Simulation summary

orthorhombic Nb$_{3}$V$_{2}$W$_{3}$ in No. 65 | rMS-RPBEl | electronic density of states near the Fermi level (within about 0.4 eV) 1.052 states/eV per atom | ΔE$_{mix}$ vs. Cmmm V$_{5}$W$_{3}$ and Cmmm Nb$_{5}$W$_{3}$ 23.28 meV per atom
Co3Ag3Cu2 in R3m, Mn substituting for Cu (next to 6 Co and 6 Cu), 25% Mn | r2SCAN+rVV10 | electronic density of states near the Fermi level (within about 0.4 eV) 0.554 states/eV per atom | electron spin polarization in an energy window around E$_{F}$ -50.32 % | net spin magnetisation per cell 14.68 μB | maximum site-projected spin moment 3.576 μB
monoclinic MgNb$_{3}$O$_{8}$ in No. 8, Cl$_{O}$ (site 2 of 8), x_Cl = 12.5% | optB86b-vdW | electronic density of states near the Fermi level (within about 0.4 eV) 0.368 states/eV per atom
rock-salt ScS | r2SCAN | electronic density of states near the Fermi level (within about 0.4 eV) 0.544 states/eV per atom
monoclinic Co$_{2}$Zr$_{3}$Si$_{4}$ in No. 12 | r2SCAN+rVV10 | electronic density of states near the Fermi level (within about 0.4 eV) 0.562 states/eV per atom
tetragonal Y$_{2}$SbTe in No. 123 | LDA (remark: doubtful) | electronic density of states near the Fermi level (within about 0.4 eV) 0.343 states/eV per atom
tetragonal Ir$_{2}$Rh in No. 123, Ir$_{Rh}^{0}$, calculated in a cell of 54 atoms | r2SCAN | electronic density of states near the Fermi level (within about 0.4 eV) 1.007 states/eV per atom
tetragonal BaGa in No. 139, Sn$_{Ga}$, x_Sn = 6.25% | PBEsol (remark: doubtful: the cells may differ in a second way, such as a distortion that only some of them made, so their differences needn't come from the stated change) | electronic density of states near the Fermi level (within about 0.4 eV) 0.715 states/eV per atom
rhombohedral CaRuPd$_{2}$Ga$_{4}$ in No. 166, Ga$_{Pd}^{0}$, calculated in a cell of 32 atoms | TM | electronic density of states near the Fermi level (within about 0.4 eV) 0.368 states/eV per atom
monoclinic CaY$_{2}$HfP$_{4}$ in No. 10 | PBEsol | electronic density of states near the Fermi level (within about 0.4 eV) 0.163 states/eV per atom
monoclinic PdNb$_{2}$Se$_{3}$S$_{3}$ in No. 8 | r2SCAN | electronic density of states near the Fermi level (within about 0.4 eV) 0.165 states/eV per atom
IrPdNi2Si2 in P4mm, point defect Pd(Si) (q = 0) (next to 1 Ir, 4 Ni and 4 Pd), 24-atom host supercell | r2SCAN | electronic density of states near the Fermi level (within about 0.4 eV) 0.635 states/eV per atom
tetragonal Ca$_{3}$Pt$_{4}$Ga$_{4}$ in No. 121, Hg$_{Ga}$, 1 in every 12 substituted | r2SCAN+SOC | electronic density of states near the Fermi level (within about 0.4 eV) 0.347 states/eV per atom
rhombohedral Be$_{3}$Nb in No. 166 | HISS | electronic density of states near the Fermi level (within about 0.4 eV) 0.204 states/eV per atom
orthorhombic TiWPt$_{2}$Al$_{4}$ in No. 25 | OFR2 | electronic density of states near the Fermi level (within about 0.4 eV) 0.538 states/eV per atom
SrCa3Ag4 in Pmm2, Pb substituting for Ag (next to 2 Ag, 6 Ca and 1 Sr), 1 in 16 | r2SCAN | electronic density of states near the Fermi level (within about 0.4 eV) 0.528 states/eV per atom
tetragonal CrFe$_{2}$Ni$_{9}$ in No. 123, Mo$_{Fe}$, 1 in every 8 substituted | PBEsol | electronic density of states near the Fermi level (within about 0.4 eV) 1.063 states/eV per atom | electron spin polarization in an energy window around E$_{F}$ -7.78 % | net spin magnetisation per cell 41.14 μB | maximum site-projected spin moment 2.992 μB
tetragonal Sc$_{2}$Sn$_{3}$Bi in No. 141 | r2SCAN | electronic density of states near the Fermi level (within about 0.4 eV) 0.446 states/eV per atom
SrGa6 in P4/mmm, neutral H interstitial, 28-atom cell | HSEsol | electronic density of states near the Fermi level (within about 0.4 eV) 0.260 states/eV per atom
monoclinic Fe$_{5}$CoNi$_{2}$ in No. 10, far configuration | r2SCAN | electronic density of states near the Fermi level (within about 0.4 eV) 0.648 states/eV per atom | electron spin polarization in an energy window around E$_{F}$ -57.89 % | net spin magnetisation per cell 34.77 μB | maximum site-projected spin moment 2.942 μB | pair association energy (negative favors association) -0.008 eV
PtCu in Pmc21, Al substituting for Pt (next to 9 Cu and 3 Pt), 1 in 12 | r2SCAN | electronic density of states near the Fermi level (within about 0.4 eV) 0.546 states/eV per atom
tetragonal BaRu$_{2}$AsP in No. 107, P$_{i}^{0}$, calculated in a cell of 25 atoms | r2SCAN | electronic density of states near the Fermi level (within about 0.4 eV) 0.332 states/eV per atom
orthorhombic HfZr$_{2}$Au$_{2}$NiAl$_{3}$ in No. 38 | r2SCAN | electronic density of states near the Fermi level (within about 0.4 eV) 0.410 states/eV per atom
A15 V$_{3}$Sb in No. 223, Pb$_{Sb}$, 1 in every 8 substituted | r2SCAN+SOC | electronic density of states near the Fermi level (within about 0.4 eV) 0.780 states/eV per atom
MgScPtAu in F-43m | HSE06 | electronic density of states near the Fermi level (within about 0.4 eV) 0.413 states/eV per atom
tetragonal Pd$_{2}$CuSn in No. 123, Pd$_{Sn}^{0}$, calculated in a cell of 32 atoms | vdW-DF-cx | electronic density of states near the Fermi level (within about 0.4 eV) 0.343 states/eV per atom
TiSnPt2Se8 in P-1 | r2SCAN | electronic density of states near the Fermi level (within about 0.4 eV) 0.224 states/eV per atom
hexagonal Y$_{6}$AlSb$_{2}$ in No. 189 | HSE06 | electronic density of states near the Fermi level (within about 0.4 eV) 0.917 states/eV per atom
TiVCSi in Pmm2 | HSE06 | electronic density of states near the Fermi level (within about 0.4 eV) 0.424 states/eV per atom
tetragonal CaPdIn$_{6}$ in No. 123 | r2SCAN | electronic density of states near the Fermi level (within about 0.4 eV) 0.311 states/eV per atom
tetragonal MgPt$_{2}$Ni in No. 123, Ni$_{Mg}^{0}$, calculated in a cell of 32 atoms | PBEsol | electronic density of states near the Fermi level (within about 0.4 eV) 0.987 states/eV per atom | electron spin polarization in an energy window around E$_{F}$ -18.76 % | net spin magnetisation per cell 7.481 μB | maximum site-projected spin moment 0.634 μB
Mo4GaS8 in F-43m, Se substituting for S (3-fold site), 12.5% Se | TM (remark: doubtful: the cells may differ in a second way, such as a distortion that only some of them made, so their differences needn't come from the stated change) | electronic density of states near the Fermi level (within about 0.4 eV) 0.463 states/eV per atom